| compound | symmetry | case | method | remark | calculated E_gap [eV] |
|---|---|---|---|---|---|
| Au3AgLi4Se4 | C2/m | - | hybrid DFT (HSE06) | doubtful: it relaxed to a cell whose proportions differ from the given one's by over 8% | 2.34 |
| Zr3S5Te | P31m | - | hybrid DFT (HSE06) | - | 1.35 |
| AuPdTi2 | Fm-3m | - | WC | - | 0.00 |
| GaY5N6 | P2/m | with the lattice vectors of Sc5GaN6 | BLYP | doubtful: the gap is so narrow that the bands may be crossed or inverted | 0.07 |
| SnPt4Zr | F-43m | - | hybrid DFT (HSE06) | - | 0.00 |
| TiSn2Se6 | C2/m | - | HSE06+D3(BJ) | - | 0.48 |
| LiBaN | I4mm | - | hybrid DFT (HSE06) | - | 1.47 |
| AgSnSb | F-43m | +2.25% uniaxial strain along [001], other dimensions held | PBEsol+D3(BJ) | - | 0.00 |
| VNbN2 | P3m1 | with the lattice vectors of NbAlN2 | HISS+SOC | - | 0.00 |
| AgYGe | P63mc | - | hybrid DFT (HSE06) | - | 0.00 |
| Al2SiS | I-42d | +1% [100] uniaxial strain | MS2 | - | 1.52 |
| ordered CuGaS0.5Te1.5 | C2 | biaxially strained by -1% in the (001) plane | hybrid DFT (HSE06) | - | 1.50 |